Simulation summary

When betaII-Li2ZnSiO4 (for T = 300 K) is calculated with r²SCAN, the lattice contribution to the thermal conductivity along a within one grain of size 100 nm is 10 W/m-K, the lattice thermal conductivity along the b axis within a single 100 nm grain is 4.8 W/m-K and the c-axis lattice thermal conductivity of a single 100 nm grain is 7.8 W/m-K.
When Zn2Ge3O8 (C2/m) (for T = 300 K) is calculated with r²SCAN, the ω at 50% κph accumulation is 67 1/cm and the ω at 90% κph accumulation is 191 1/cm.
We ran r²SCAN on KPrO2 (R-3m) and found that its frequency of the highest polar LO mode is 496 1/cm.
When LaP5 (P21/m) is calculated with r²SCAN, the closest P–P contact distance is 2.16 Å and the NN La–P separation is 3.04 Å.